Calculated properties

BaZnIn₃ in I4mm, neutral Ba vacancy defect (v_Ba), 25-atom cell, μi = μi(pure element) by GGA-PBEsol -> formation energy 3.25 eV
Au5Cu3Sn8 in P3m1, Pb substituting for Sn (site 6 of 8), 1 in 24 by PET-MAD-S 1.6 (machine-learned potential) -> substitution energy 0.14 eV
La₂Ir₄CuAs₃ in P4̄m2, neutral La vacancy defect (v_La), simulation box of 30 atoms by r2SCAN meta-GGA -> mean density of states in a window of roughly ±0.4 eV centred on EF 0.423 states/eV per atom
GaAl₂AsSb₂ in P3m1, Sn substituting for Al (Sn_Al) (site 1 of 4), sublattice concentration 1/16 by r2SCAN meta-GGA (remark: doubtful: the moment doesn't fit the electron count, so bands are partly filled on this k-mesh) -> calculated occupied-unoccupied gap 0.000 eV
Al₅InGa₂P₂As₆ in Cm by r2SCAN meta-GGA -> hole conductivity effective mass (directional harmonic mean) 0.260 m_e, In₃GaPAs₃–Al₃GaPAs₃ mixing energy (P3m1 endmembers as reference) 1.944 meV atom⁻¹
Sn₄Ge₃Si₃ in Cm by AM05 -> mean density of states in a window of roughly ±0.4 eV centred on EF 0.171 states/eV per atom
Pt₂Cu, (001)-oriented film, ~11 Å thick by GGA-PBEsol -> lattice parameter a 2.725 angstrom, nearest-neighbor distance averaged over all atoms 2.616 angstrom, distance between the outermost atomic planes 9.128 angstrom
HfZrNbS6, sheet by DFT-LDA -> work function φ 5.69 eV
Bi2As2Se3O4 in Amm2 by SevenNet-l3i5 (machine-learned potential) (remark: doubtful: the cell and its end members may not have kept one structure) -> Bi₄Se₃O₄–As₄Se₃O₄ mixing energy (Amm2 endmembers as reference) 24.95 meV atom⁻¹
Cs₂TiF₆ (110) in Fm3̄m, thickness t = 9.5 Å by HSE06 hybrid DFT -> nearest-neighbor distance averaged over all atoms 2.150 angstrom, film thickness measured between the outermost atomic centers 8.885 angstrom, shortest interatomic contact 1.840 angstrom
Ge₂Se₃ in R3̄m, P substituting for Se (P_Se) (6-fold site), sublattice concentration 1/21 by r²SCAN+rVV10 -> substitution energy 0.54 eV
TiF in R3̄m, isolated sheet, 4L by rVV10 -> work function φ 4.42 eV
NiBi₂F₈, neutral F vacancy defect (v_F) (next to 2 Ni) in a sheet, simulation box of 33 atoms by GGA-PBEsol -> EA 4.99 eV
MgCd₃S₃Se in P3m1, neutral S vacancy defect (v_S) (site 1 of 3), 32-atom cell, μi = μi(pure element) by GGA-PBEsol -> formation energy 3.57 eV
RbSbO₂ in C2/c by r²SCAN+D3(BJ)-ATM -> V/N 20.5 Å³ per atom
TaMo₃Ru₁₀Co₂ in I4/mmm by SevenNet-0 (machine-learned potential) -> polycrystalline shear wave velocity 1.861 km/s, Debye temperature from elastic constants 259.8 K
Ga6Al2Se5S3 in P3m1, Te substituting for S (site 2 of 3), 1 in 9 by MACE-MPA-0+D3(BJ) (machine-learned potential) -> substitution energy 0.67 eV
V₆WO₁₂ in R3̄ by GGA-PBEsol (remark: without LO-TO splitting) -> maximum zone-center phonon frequency (no LO-TO splitting) 675 cm⁻¹
Zr₂Hf₂S₆TeSe in Cm by rev-vdW-DF2 -> V/N 23.7 Å³ per atom
Ruddlesden-Popper Sr₂TiO₄ in I4/mmm, Y substituting for Sr (Y_Sr), sublattice concentration 1/10 by r²SCAN+D3(BJ)-ATM (remark: doubtful) -> total magnetic moment per cell 0.111 Bohr magnetons, maximum spin magnetic moment on a single atom 0.018 Bohr magnetons
AlNbO₄ in C2/c by MS2 -> calculated band-gap energy 2.96 eV
FrVTe₂ in C2/c by GGA-PBEsol -> formation energy -0.51 eV/atom
TlAsF₆ (112̄0) in R3̄, thickness t = 11.3 Å by mTASK -> EA 2.10 eV
LaCoAl in Pbcm by HISS (remark: doubtful: it relaxed to a cell whose proportions differ from the given one's by over 8%) -> mean density of states in a window of roughly ±0.4 eV centred on EF 0.299 states/eV per atom
Al₅In₂GaSb₄As₄ in P1 by GGA-PBEsol -> V/N 27.7 Å³ per atom
NbVO₅ in Pnma, Ga substituting for vanadium (Ga_V), sublattice concentration 1/4 by r2SCAN meta-GGA (remark: doubtful: the moment doesn't fit the electron count, so bands are partly filled on this k-mesh) -> total magnetic moment per cell 1.5 Bohr magnetons, maximum spin magnetic moment on a single atom 0.312 Bohr magnetons
Pt₂PdB (100) in Cmcm, thickness t = 8.4 Å by HSE06 hybrid DFT (remark: doubtful: it includes the strain energy of another functional's geometry) -> surface energy σ 1.66 J/m^2
CoNiPtSi₃ in Pm by HSEsol -> mean density of states in a window of roughly ±0.4 eV centred on EF 0.161 states/eV per atom
high-pressure clinoenstatite (MgSiO₃) in C2/c, As substituting for Si (As_Si), sublattice concentration 1/8 by HSE12 -> calculated occupied-unoccupied gap 2.583 eV, total magnetic moment per cell 1 Bohr magnetons, maximum spin magnetic moment on a single atom 0.265 Bohr magnetons
NbFeCoGa in F4̄3m by WC -> calculated band-gap energy 0.00 eV
Y₅PtZn₄ (110) in P4/mmm, thickness t = 7.5 Å by r²SCAN+SOC (remark: doubtful: it includes the strain energy of another functional's geometry) -> surface energy σ 1.18 J/m^2
CsRbScAgF₆ in R3 by SevenNet-l3i5 (machine-learned potential) -> formation energy -3.00 eV/atom